Simulation summary

Compound	Symmetry	Case	Theory	Remark	Formation enthalpy [eV]
ordered Ga₀.₄Al₀.₆P₀.₂As₀.₈	Imm2	neutral aluminum-on-arsenic antisite (Al_As) (site 2 of 4), 30-site supercell, all Δμ = 0 relative to the elemental phases	DFT-r2SCAN	-	3.63
AuBaIn₃	I4mm	neutral missing indium atom (v_In) (5-fold site), 25-site supercell, all Δμ = 0 relative to the elemental phases	DFT-PBEsol	-	1.37
ordered Sc₀.₆₂₅In₀.₂₅Al₀.₁₂₅N	P2/m	neutral hydrogen interstitial (Hᵢ), 32-site supercell, all Δμ = 0 relative to the elemental phases	PET-OMat-S+D3(BJ) (machine-learned potential)	-	0.92
Ba2Pd3Ga4Sn	C222	neutral Ga vacancy (site 1 of 3), 30-atom cell, from the pure elements	r2SCAN+SOC	doubtful: it includes the strain energy of another functional's geometry	1.23
Ag₂Al₆Ga	C2/m	neutral nitrogen interstitial (Nᵢ), 27-site supercell, all Δμ = 0 relative to the elemental phases	DFT-HSE06	doubtful: it includes the strain energy of another functional's geometry	-0.26
BiGe₂Y₂	P4/mbm	neutral missing germanium atom (v_Ge), 30-site supercell, all Δμ = 0 relative to the elemental phases	DFT-r2SCAN	-	0.63
Hf4ZnN2	P21/m	neutral Zn vacancy, 28-atom cell, from the pure elements	DFT-r2SCAN	-	1.60
Au₃In₄	I4̄3d	neutral missing indium atom (v_In), supercell of 28 atoms, under gold-rich conditions	DFT-PBEsol	-	0.48
Sr2Pt4Ga3Sb	P-4m2	neutral Sb-on-Ga antisite (5-fold site), 30-atom cell, from the pure elements	DFT-HSE06	doubtful: it includes the strain energy of another functional's geometry	0.15
Hf6VSb2	P31m	neutral V-on-Sb antisite, 27-atom cell, from the pure elements	DFT-HSE06	doubtful: it includes the strain energy of another functional's geometry	3.04
germanium telluride	-	neutral missing germanium atom (v_Ge) in a sheet, supercell of 36 atoms, under germanium-rich conditions	SevenNet-0 (machine-learned potential)	-	0.54
Hf4SSe6Te	Cm	neutral Hf vacancy (next to 2 S, 2 Se and 2 Te), 36-atom cell, from the pure elements	r2SCAN+D3(BJ)-ATM	doubtful: it includes the strain energy of another functional's geometry	6.60
C₂CrNb₂W	P4mm	neutral carbon self-interstitial (Cᵢ), 24-site supercell, all Δμ = 0 relative to the elemental phases	MS1	doubtful: it includes the strain energy of another functional's geometry	1.48
ordered In₀.₅Ga₀.₅As	Pmm2	neutral missing gallium atom (v_Ga) (site 1 of 2), 24-site supercell, all Δμ = 0 relative to the elemental phases	DFT-HSE06	doubtful: it includes the strain energy of another functional's geometry	3.94
LaRhGa	P4/nmm	neutral La vacancy, 24-atom cell, from the pure elements	DFT-PBEsol	-	3.06
Al₃Au₂Hf₂IrZr	Amm2	neutral hafnium-on-aluminum antisite (Hf_Al) (site 2 of 2), 36-site supercell, all Δμ = 0 relative to the elemental phases	PET-OMat-S (machine-learned potential)	-	1.11